| compound | symmetry | case | functional | remark | result |
|---|---|---|---|---|---|
| unsupported 6-cation-layer Hf0.5Zr0.5O2 (110) slab cleaved from the tetragonal P42/nmc phase | - | 3.6 × 3.6 × 5.2 Å cell setting, Hf/Zr ordered in alternate layers, 1 O removed per 26 Å² of each surface and 2 Cl added per atom removed | r2SCAN+rVV10 | not checked against measurements; the film left that phase as it relaxed, and what it became depends on the search | mean bond length of Cl bound to 1 cation (at the face with the higher vacuum level) 2.39 Å; mean Bader charge of Cl bound to 1 cation (at the face with the higher vacuum level) -0.58 e; average bond length of 3-fold coordinated Cl at the surface with the higher vacuum level 2.69 Å; average Bader charge of Cl bonded to 3 cations at the surface with the higher vacuum level -0.67 e; average bond length of 2-fold coordinated O at the surface with the higher vacuum level 1.93 Å; average Bader charge of O bonded to 2 cations at the surface with the higher vacuum level -1.16 e |
| isolated Mn adatom at the B-type step (triangular microfacet) on Au(111) | - | - | r2SCAN+rVV10 | the adatom is metastable, as it's lower once it enters or rearranges the surface | shortest distance to an Au atom at the bottom of the step 2.59 Å; Bader charge at the foot of the step 0.98 e; magnitude of the Hirshfeld spin moment at the step's foot 4.65 μ_B |
| the reaction Si2H6* → 2 SiH3* on Ni/Si-terminated NiSi(111) precovered with 1.9 (Cp) per nm² | - | 1.54 nm² cell | optB88-vdW//rev-vdW-DF2 | not checked against measurements | reaction energy E_rxn, non-interacting separate adsorbates -1.51 eV |
| ZnTe | - | Se_Te, under the most favourable growth conditions for the dopant, Δμ_Se = -0.59 eV and Δμ_Te = 0 eV relative to the elemental phases | r2SCAN+rVV10 with HSE06 band edges | the defect may not keep this charge in a larger cell; not checked against measurements | defect formation energy ΔHD,q (q = -1, EF = EV) 3.13 eV |
| distorted cubic TaN(100) without adsorbates | - | surface Ta atom (bonded to 4 N, and to C of the adsorbate; 0.7 Å below the adsorbate-free surface's top heavy atom; one of 2 alike) beside reacted CF2 (split into C (on N and Ta) and 2 × F (on Ta)), 0.65 nm⁻² coverage | r2SCAN ΔSCF on r2SCAN+rVV10 geometries | its lab check passed, but had no case like this; the thin slab distorts; the surface is metastable, as it has a lower form; the slab is probably too thin, so it may be 0.4 eV off; other products may be lower | Ta 4f7/2 BE shift from the substrate signal -0.39 eV; initial-state contribution to the Ta 4f7/2 core-level shift relative to the substrate peak -0.51 eV; screening component of the substrate-referenced tantalum 4f7/2 binding-energy shift 0.12 eV |
| bare GaN(10-10) | - | Si atom (in Cl2HSi; bonded to H and 2 Cl, and to N of the surface) of reacted SiHCl3 (split into Cl2HSi (on Ga and N) and Cl (on Ga)), coverage 1.01 per nm² | r2SCAN+rVV10 | other products may be lower | d(Si–H) 1.46 Å; d_min(Si–Cl) 2.03 Å; longest Si–Cl bond length 2.17 Å; r(Si_ads–N_surf) 1.72 Å; height above the topmost non-hydrogen atom of the adsorbate-free surface 1.8 Å |
| Ga2O3 in the amorphous state | - | Ga atom (bonded to 4 O; 2.63 Å from the defect) at interstitial H (charge -1; as H on metal; nearest metals Ga at 1.5 Å, Ga at 2.6 Å, Ga at 2.6 Å, Ga at 2.7 Å and Ga at 3.4 Å) | r2SCAN meta-GGA | not checked against measurements; a learned potential made the glass; usually not the lowest form at this charge; without the cell's charged background, about 0.2 eV higher per unit of positive charge; with the core hole its sign may differ | initial-state Ga 1s core-level shift (CLS) from the mean Ga binding energy in the defect-free film -0.14 eV; defect-induced initial-state shift in the Ga 1s binding energy of the same atom -0.03 eV |
| clean Ge(001)-2×1 | - | reaction SiH2I2(g) → SiH2I* + I* (dissociative adsorption; the two halves go to facing atoms of two dimer rows) at whichever two nearby dimer atoms give the lowest path (bare Ge and bare Ge), 2.56 nm² cell | RPBE//r2SCAN+rVV10 | not checked against measurements | adsorption energy before reaction (negative if bound) 0.13 eV; reaction energy relative to the separated reactants -0.79 eV; energy of the product at the best site found, relative to the separated reactants -1.15 eV |
| regular Si–Si bond with a single additional N atom, near the SiO2/Si-strained Si0.5Ge0.5(001) interface | - | d_int = 1.6 Å (in Si0.5Ge0.5, from interface #1) | HISS | one site in one model; the defect moves or rebonds away from this site; its rebonding leaves an atom further out short of a bond; the same calculation in HSE06 missed its lab check | E(+1/-1) − EV, with EV of Si0.5Ge0.5 0.71 eV |
| pyridine adsorbed on Si(111), with one OH on each top Si atom | - | non-dissociative adsorption, θ = 0.87 nm⁻² | r2SCAN+rVV10 | an idealized termination | adsorption-induced deformation energy of the surface 0.20 eV; adsorbate contribution to the deformation energy 0.01 eV; interaction term of the adsorption energy, with adsorbate and surface in their deformed geometries -0.89 eV; E_ads,nl (nonlocal dispersion part of the adsorption energy) -0.25 eV |
| gadolinium-doped HfO2, antipolar orthorhombic phase (Pbca), 6.25% of cation sites doped, 1.56% of oxygen sites vacant as compensation | - | film constrained in plane to the (001) net of the polar phase, biaxially strained by -1%, own lowest-energy orientation, alloy modeled by one Hf30Gd2O63 SQS | r2SCAN meta-GGA | not checked against measurements | shortest pseudocubic lattice parameter 4.999 Å; intermediate edge length of the pseudocubic cell 5.119 Å; pseudocubic long-axis length 5.214 Å |
| reaction Ni(tmeda)Cl2* + Al(CH3)2Cl* → Ni(tmeda)Cl* + Al(CH3)2Cl2* on Al-terminated NiAl(100) | - | tmeda: tetramethylethylenediamine | r2SCAN+rVV10//rev-vdW-DF2 | this method puts whole depositions too far uphill | reaction energy E_rxn, non-interacting separate adsorbates 0.27 eV |
| Mg atom dissolved interstitially in amorphous Ti47N33O20 | - | optimized from starting points in the largest free-volume pockets, avg. over sites | RPBE on r2SCAN geometries | not checked against measurements; a learned potential made the glass; the glass settled further at some sites | solution energy with bulk magnesium as the reference state 0.25 eV |
| amorphous Ga-Zn oxide (Ga:Zn = 5:1) | - | O atom (bonded to 3 Ga; 3.26 Å from the defect) at interstitial H (charge +1; as a hydroxyl; nearest metals Ga at 2.4 Å, Zn at 2.5 Å, Ga at 3.0 Å, Ga at 3.1 Å and Ga at 3.2 Å) | LAK on r2SCAN geometries | such values missed their lab check; a learned potential made the glass | C_Q(¹⁷O) 4.84 MHz |
| Sn_5/GaAs(110) (clean surface) | - | most stable three-dimensional or standing geometry | r2SCAN+rVV10 | - | shortest intracluster Sn–Sn distance 2.89 Å; closest contact with a surface Ga atom 2.62 Å; qB(cluster) 1.15 e; net Hirshfeld spin moment of the cluster 0.0 μ_B; cluster/support interaction energy with the isolated cluster kept at its adsorbed geometry (positive for attraction) 6.51 eV |
| tetragonal HfSiO4 | I4_1/amd | Mn_Hf, μ_tot(q = -1) = 4 μB, μ_tot(q = -2) = 5 μB | r2SCAN meta-GGA | from an extrapolated curve; such barriers missed their lab check, and real ones can be far lower | ΔEb for electron capture, q = -1 (classical, from potential energy curves along the configuration coordinate) 0.95 eV |
| protonolysis intermediate (IrClF5 + HCl → IrCl2F4 + HF, gas phase) | - | quartet, whose only reacting bonds are the old Ir-F and the new H-F | ωB97X-D3(BJ) | - | S − ΣS(free reactants) at 298 K, 1 bar -114.3 J/(mol K); F–Cl bond length (additional bond between the reactants) 2.40 Å; MBO of the extra F–Cl bond between the two reactants 0.17; sum of Hirshfeld charges on the atoms of the first reactant -0.22 e; integrated spin density on the atoms of reactant 1 2.14 |
| gaseous LaCl3(NCMe) | - | name: (acetonitrile)trichlorolanthanum | G0W0@ωB97X-D3(BJ)//ωB97X-D3(BJ) | not checked against measurements | negative of the energy of occupied level 1 relative to vacuum, counted from the highest, degenerate levels grouped 10.7 eV; negative of the energy of occupied level 2 relative to vacuum, counted from the highest, degenerate levels grouped 11.0 eV; negative of the energy of occupied level 3 relative to vacuum, counted from the highest, degenerate levels grouped 11.4 eV; negative of the energy of occupied level 4 relative to vacuum, counted from the highest, degenerate levels grouped 14.7 eV; negative of the energy of occupied level 5 relative to vacuum, counted from the highest, degenerate levels grouped 16.4 eV; negative of the energy of occupied level 6 relative to vacuum, counted from the highest, degenerate levels grouped 17.9 eV |
| monoclinic Al7BN8 | Cm | K_i, ordered alloy | HSE06 hybrid DFT | - | minimum K–N interatomic distance in charge state +1 2.28 Å |
| the gas-phase dissociative ionization e⁻ + SbH(tBu)2 → SbH(tBu)⁺ (rearranged) + tBu + 2 e⁻ | - | - | r2SCAN-D4//ωB97X-D3(BJ) | not checked against measurements | thermochemical threshold Eth(0 K) 9.28 eV |
| HCOOH* → HCO* + OH* on (CH3)3CN-precovered Mo(321) (3.0 (CH3)3CN/nm²) | - | slab cell with a surface area of 1.67 nm² | rev-vdW-DF2 | the layer has a lower arrangement that the search missed; counts from the reactant's rearranged layer; the top may be too high, as its layer is in a higher form than the reactant's; the search may have missed a lower arrangement of the layer | transition-state C–O bond length for the bond being broken 1.77 Å; ν‡ (magnitude of the imaginary frequency, fixed slab) 359 1/cm; transition-state net Bader charge of the adsorbate -1.18 e; zero-point energy correction to the forward activation energy -0.05 eV |
| monoclinic HfO2 | P2_1/c | Sn_Hf–C_O center, O site type: 3 × Hf at mean 2.08 Å, spin polarization 1 μB at q = +3 and 0 μB at q = +2 | HSE06 + one-dimensional multiphonon theory | it has rearranged away from the named sites; one charge is never the lowest (negative U); the host also self-traps holes; the repulsion is overstated; depends on where the coupling is taken; such values missed their lab check badly, and real capture can be far faster | hole capture cross section by direct multiphonon emission at 300 K for the defect in charge state +2 2.9e-24 cm²; hole capture cross section by direct multiphonon emission at 450 K for the defect in charge state +2 3.9e-23 cm²; direct multiphonon hole capture coefficient at 300 K for the defect in charge state +2 1.9e-17 cm³/s; apparent activation energy Eσ for hole capture at charge +2, from the cross-section near 300 K 0.17 eV |
| TiBr4(ads) → TiBr3(ads) + Br(ads) on Al-terminated Al3Ti(110), CH3-precovered at 7.1 nm⁻² | - | slab cell with a surface area of 1.4 nm² | RPBE//rev-vdW-DF2 | the layer has a lower arrangement that the search missed; the search may have missed a lower arrangement of the layer; the layer is metastable; getting through the layer probably has a higher barrier; it binds differently on the clean surface; the clean surface's value is doubtful | change in apparent activation energy relative to the clean surface, both measured from the gas phase 4.49 eV |
| V_Si near the fully strained Si0.5Ge0.5/Si(001) heterointerface | - | 2.0 Å into the Si from interface 1, Si coordination 4 | TASK | one site in one model; a nearby site is lower; a lower state of another sort isn't counted; the same calculation in HSE06 missed its lab check | effective correlation energy U (negative for negative-U behavior), charge state +1 -0.01 eV; effective correlation energy U (negative for negative-U behavior), charge state 0 0.67 eV; effective correlation energy U (negative for negative-U behavior), charge state -1 -0.03 eV |
| ZrO2 (polar orthorhombic Pca2₁) doped with Tb on 6.25% of the cation sublattice and charge-balanced by vacancies on 1.56% of O sites | - | σ = 0, Zr30Tb2O63 SQS (one configuration), lowest path found for P reversal of 32 f.u., no constraint on the path | DFT (PBEsol) | not checked against measurements | ferroelectric switching barrier 17.0 meV per formula unit |
| amorphous In-Ga oxide (In:Ga = 1:5) | - | O atom (bonded to 3 Ga; 3.33 Å from the defect) at an O vacancy holding one H (charge +1; as H on metal; the missing O was bonded to 3 Ga; nearest metals Ga at 1.8 Å, Ga at 1.9 Å, Ga at 2.2 Å, Ga at 3.6 Å and Ga at 3.8 Å) | r2SCAN meta-GGA | such values missed their lab check; a learned potential made the glass | C_Q(¹⁷O) 5.84 MHz; asymmetry parameter of the nuclear quadrupole interaction 0.34 |
| adlayer of CuCp on Al/Cu-terminated θ-CuAl2(101) | - | slab cell with a surface area of 1.41 nm² | RPBE//rev-vdW-DF2 | not checked against measurements | average formation energy per adsorbate at a coverage of 0.7 nm⁻², relative to bulk Cu and gas-phase CH4 and H2 6.44 eV; average formation energy per adsorbate at a coverage of 1.4 nm⁻², relative to bulk Cu and gas-phase CH4 and H2 6.55 eV; average formation energy per adsorbate at a coverage of 3.6 nm⁻², relative to bulk Cu and gas-phase CH4 and H2 6.95 eV; average formation energy per adsorbate at a coverage of 4.3 nm⁻², relative to bulk Cu and gas-phase CH4 and H2 7.17 eV |
| fluorine substituting for oxygen in amorphous InGaZnO4 with a low density of 5.53 g/cm³ | - | - | HSE06 hybrid DFT | a learned potential made the glass; not checked against measurements; a lower hop is often missed; one hop doesn't show how mobile it is; the sites that gave a value needn't be typical | site-to-site standard deviation of the lowest single-hop migration barrier of F in charge state +1 0.57 eV |
| bare Pd(111) slab | - | reacted F2 (split into 2 × F (on Pd)), 0.95 nm⁻² coverage | r2SCAN on r2SCAN+rVV10 geometries | other products may be lower | work function (WF) of the surface with the adsorbed species 5.74 eV |
| adsorbed CF2 on α-quartz SiO2(0001) carrying 9.7 F per square nanometre | - | non-dissociative adsorption, θ = 0.70 nm⁻² | r2SCAN+rVV10 | at best metastable, as a reacted form is lower in r2SCAN+rVV10 | adsorption-induced deformation energy of the surface 0.03 eV; adsorbate contribution to the deformation energy 0.00 eV; interaction term of the adsorption energy, with adsorbate and surface in their deformed geometries -0.28 eV; E_ads,nl (nonlocal dispersion part of the adsorption energy) -0.12 eV; adsorption-induced change in zero-point energy 0.03 eV; largest harmonic wavenumber of the adsorbed species 1236 1/cm |
| zinc-blende ZnS | F-43m | Co on Zn's site, net spin 3 μB at charge 0 and 2 μB at charge -1 | HISS + one-dimensional multiphonon theory with HSE06 coupling | such values missed their lab check badly, and real capture can be far faster | electron capture cross section by direct multiphonon emission at 300 K for the defect in charge state 0 2.3e-16 cm² |
| bare wurtzite ZnO(10-10) | - | reaction H2 → H* + H* (dissociative adsorption), 1.34 nm² cell | r2SCAN+rVV10 | this method missed its lab check on barriers | barrier height ΔE‡ referenced to the adsorbed reactant state 0.17 eV; ETS relative to the separated reactants -0.05 eV; effective barrier (largest climb from any state to a later one along the reaction path) 0.17 eV |